ZrP2O7 (Pnnm), (001) surface, 10.9 Å film
functional: GGA-PBEsol
surface energy γ: 1.1 J m⁻²